Simulation summary

- InGaAl2O6 (R3), -3.6% biaxial strain in the (0001) plane: PBEsol total energy per atom referenced to zero strain 42.08 meV atom⁻¹, mean in-plane stress σ$_{∥}$ (positive = tensile) -19.69 GPa
- Ba$_{2}$ZrPbO$_{6}$ (Fm$\bar{3}$m, cubic), -2% isotropic strain within the (111) plane: PBE total energy per atom referenced to zero strain 10.01 meV atom⁻¹, mean in-plane stress σ$_{∥}$ (positive = tensile) -5.148 GPa
- Sr$_{2}$HfTiO$_{6}$ (I4/m, tetragonal), +1% isotropic strain within the (110) plane: PBEsol total energy per atom referenced to zero strain 2.852 meV atom⁻¹, mean in-plane stress σ$_{∥}$ (positive = tensile) 3.745 GPa
- HfSnSi$_{2}$O$_{8}$ (P2, monoclinic), (010) biaxial strain, ε$_{∥}$ = +2%, ε$_{⊥}$ = 0: PET-OMAD-S (machine-learned potential) total energy per atom referenced to zero strain 10.58 meV atom⁻¹, mean in-plane stress σ$_{∥}$ (positive = tensile) 7.457 GPa
- Ga$_{3}$P$_{2}$Sb (P3m1, trigonal), -2% isotropic strain within the (0001) plane: r2SCAN total energy per atom referenced to zero strain 10.23 meV atom⁻¹, mean in-plane stress σ$_{∥}$ (positive = tensile) -3.585 GPa
- Ba$_{5}$In$_{4}$S$_{7}$Te$_{4}$ (Imm2, orthorhombic), +2% isotropic strain within the (001) plane: MACE-MPA-0+D3(BJ) (machine-learned potential) total energy per atom referenced to zero strain 4.931 meV atom⁻¹, mean in-plane stress σ$_{∥}$ (positive = tensile) 1.208 GPa
- spinel CoRh$_{2}$O$_{4}$, -1% isotropic strain within the (001) plane: MACE-MPA-0 (machine-learned potential) total energy per atom referenced to zero strain 1.216 meV atom⁻¹, mean in-plane stress σ$_{∥}$ (positive = tensile) -1.738 GPa
- MoSSe (P-3m1), +4.5% uniaxial strain along [0001], other dimensions held: PBE+D3(BJ) total energy per atom referenced to zero strain 5.217 meV atom⁻¹, uniaxial stress (+ tensile, − compressive) 1.926 GPa
- Pb6S3SeTe2 (C2/m), +0.5% biaxial strain in the (100) plane: PBE total energy per atom referenced to zero strain 0.414 meV atom⁻¹, mean in-plane stress σ$_{∥}$ (positive = tensile) 0.436 GPa
- 4H-C, +0.8% [0001] uniaxial strain: PBEsol total energy per atom referenced to zero strain 1.348 meV atom⁻¹, uniaxial stress (+ tensile, − compressive) 9.933 GPa
- Hg$_{4}$GaVO$_{8}$ (F222, orthorhombic), under +1.8% shear between [001] and [010]: PET-OMAD-S+D3(BJ) (machine-learned potential) total energy per atom referenced to zero strain 0.061 meV atom⁻¹, shear stress 0.081 GPa
- ordered Hg$_{0.5}$Zn$_{0.5}$S (P3m1, trigonal), (0001) biaxial strain, ε$_{∥}$ = -3.6%, ε$_{⊥}$ = 0: LDA total energy per atom referenced to zero strain 28.65 meV atom⁻¹, mean in-plane stress σ$_{∥}$ (positive = tensile) -6.340 GPa
- LiNbO$_{3}$ (C2/m, monoclinic), -0.5% [010] uniaxial strain: CHGNet 0.3.0+D3(BJ) (machine-learned potential) total energy per atom referenced to zero strain 0.108 meV atom⁻¹, uniaxial stress (+ tensile, − compressive) -0.565 GPa
- Pb$_{3}$CdSn$_{2}$S$_{6}$ (Cmmm, orthorhombic), -1.5% isotropic strain within the (100) plane: r2SCAN total energy per atom referenced to zero strain 5.688 meV atom⁻¹, mean in-plane stress σ$_{∥}$ (positive = tensile) -2.422 GPa
- InGa3Al2N6 (Cm), +2% uniaxial strain along [010], other dimensions held: MACE-MPA-0 (machine-learned potential) total energy per atom referenced to zero strain 4.407 meV atom⁻¹, uniaxial stress (+ tensile, − compressive) 5.807 GPa
- Cu$_{2}$GaInSe$_{4}$ (I$\bar{4}$, tetragonal), -2.4% isotropic strain within the (001) plane: PBE0 (remark: doubtful: it includes the strain energy of another functional's geometry) total energy per atom referenced to zero strain 12.38 meV atom⁻¹
- wurtzite CdTe, +1% [1$\bar{1}$00] uniaxial strain: PBEsol total energy per atom referenced to zero strain 0.387 meV atom⁻¹, uniaxial stress (+ tensile, − compressive) 0.406 GPa
- Au2BiScO4 (P-3m1), -1.5% biaxial strain in the (0001) plane: AM05 total energy per atom referenced to zero strain 2.800 meV atom⁻¹, mean in-plane stress σ$_{∥}$ (positive = tensile) -1.903 GPa
- tetragonal perovskite PbTiO$_{3}$, +2.4% strain along [110], no Poisson relaxation: AM05 (remark: doubtful: it relaxed to a cell whose proportions differ from the given one's by over 8%) total energy per atom referenced to zero strain 5.324 meV atom⁻¹, uniaxial stress (+ tensile, − compressive) 5.373 GPa
- TiW (Cmmm, orthorhombic), +1.6% isotropic strain within the (010) plane: MACE-MPA-0 (machine-learned potential) total energy per atom referenced to zero strain 6.115 meV atom⁻¹, mean in-plane stress σ$_{∥}$ (positive = tensile) 3.732 GPa
- MnFeAlSb (P2$_{1}$, monoclinic), +1.5% [001] uniaxial strain: SevenNet-0 (machine-learned potential) total energy per atom referenced to zero strain 0.878 meV atom⁻¹, uniaxial stress (+ tensile, − compressive) 1.363 GPa
- high-temperature clinoenstatite (MgSiO3) (C2/c), +1% biaxial strain in the (010) plane, other dimensions held: PBE total energy per atom referenced to zero strain 1.561 meV atom⁻¹, mean in-plane stress σ$_{∥}$ (positive = tensile) 2.686 GPa
- HfSnSSe$_{3}$, 2D slab, both in-plane lattice constants changed by +3%: r2SCAN total energy per atom referenced to zero strain 16.64 meV atom⁻¹, mean in-plane stress (σ$_{xx}$ + σ$_{yy}$)/2 (negative in compression) 1.891 N/m
- RbAu (Pm$\bar{3}$m, cubic), -3% isotropic strain within the (001) plane: r2SCAN total energy per atom referenced to zero strain 5.338 meV atom⁻¹, mean in-plane stress σ$_{∥}$ (positive = tensile) -0.799 GPa
- Ag2PbO2 (C2/c), -3% biaxial strain in the (001) plane: r2SCAN total energy per atom referenced to zero strain 5.152 meV atom⁻¹, mean in-plane stress σ$_{∥}$ (positive = tensile) -1.456 GPa
- hcp Co (P63/mmc), +1.2% biaxial strain in the (0001) plane: EAM (force field) total energy per atom referenced to zero strain 3.550 meV atom⁻¹, mean in-plane stress σ$_{∥}$ (positive = tensile) 4.112 GPa
- ordered Cd$_{0.6}$Zn$_{0.4}$O (R$\bar{3}$m, rhombohedral), +2% strain along [0001], no Poisson relaxation: PBE total energy per atom referenced to zero strain 3.346 meV atom⁻¹, uniaxial stress (+ tensile, − compressive) 4.365 GPa
- Ba$_{2}$TiSnO$_{6}$ (Amm2, orthorhombic), +2.4% strain along [100], no Poisson relaxation: rigid-ion Morse (force field) (remark: doubtful) total energy per atom referenced to zero strain 5.640 meV atom⁻¹, uniaxial stress (+ tensile, − compressive) 5.377 GPa
- NaSbBr$_{2}$Cl$_{2}$ (Pm, monoclinic), (100) biaxial strain, ε$_{∥}$ = +3%, ε$_{⊥}$ = 0: PBE+D3(BJ) total energy per atom referenced to zero strain 5.649 meV atom⁻¹, mean in-plane stress σ$_{∥}$ (positive = tensile) 1.017 GPa
- Li$_{3}$LaBi$_{2}$ (P$\bar{3}$m1, trigonal), (0001) biaxial strain, ε$_{∥}$ = +2%, ε$_{⊥}$ = 0: RPBE total energy per atom referenced to zero strain 5.339 meV atom⁻¹, mean in-plane stress σ$_{∥}$ (positive = tensile) 1.599 GPa
- FeI$_{2}$, 2D slab, +1% uniaxial strain along the shortest lattice vector: SevenNet-l3i5 (machine-learned potential) total energy per atom referenced to zero strain 0.355 meV atom⁻¹, uniaxial stress (tension positive) -0.251 N/m
- Nb$_{2}$Cr$_{2}$CN (P4mm, tetragonal), -3% [100] uniaxial strain: PET-OMAD-S (machine-learned potential) total energy per atom referenced to zero strain 10.13 meV atom⁻¹, uniaxial stress (+ tensile, − compressive) -10.16 GPa